4H-SiC in P63mc, Mg on Si's site next to Si on C's site, 4H polytype, charge +3, spin 1/2, on the quasi-cubic site of C and the quasi-cubic site of Si, about Cs symmetry, nucleus: Si with 3 C at 1.83 to 1.91 Å and 1 Mg at 2.37 Å, with the most spin, mean of 2 alike; r²SCAN on HSE06 geometries (remark: the isotropic part lacks core polarization); A_iso(²⁹Si) -156 MHz; axial spin-dipolar term b of the ²⁹Si A-tensor (A∥ = a_iso + 2b) -37.8 MHz
elemental silicon-I, (Pt_{Si} + Se_{Si}) complex, charge +1, spin 1/2, about C1 symmetry, nucleus: Si with 4 Si at 2.35 to 2.36 Å, 3.87 Å from the atom with the most spin; r²SCAN on HSE06 geometries (remark: sensitive to the k-mesh; rough, as it's sensitive to the k-mesh; the isotropic part lacks core polarization); A_iso(²⁹Si) -37.4 MHz; axial spin-dipolar term b of the ²⁹Si A-tensor (A∥ = a_iso + 2b) -4.77 MHz